DFT results

Within r²SCAN, Zr2InN MAX phase (+6.75% shear deformation between [0001] and [1-100]) is found to have an average nearest-neighbor distance of 2.441 Å, a minimum first-shell coordination distance d_min of N of 2.238 Å and a maximum first-shell bond length around nitrogen of 2.308 Å.